Calculated properties

With HSE06 ΔSCF on r²SCAN geometries, we obtain for the Si-Te pair (Si_As–Te_As) in zinc-blende GaAs (space group No. 216) (charge 0, atom: Te with 4 Ga at 2.66 to 2.71 Å, part of the defect) (remark: such values missed their lab check, which had only other elements; one k-point can split like atoms by about 0.3 eV) a Te 3d core-level shift with respect to Te_As in the +1 charge state of -0.29 eV.
Calculations on Te on Cd's site in zinc-blende CdTe (space group F-43m) (charge 0, atom: Te with 3 Te at 2.94 Å, part of the defect) with PBEsol ΔSCF on r²SCAN geometries (remark: such values missed their lab check, which had only other elements) yield a binding-energy shift of the Te 3d photoemission peak from its position in the defect-free material of 0.46 eV.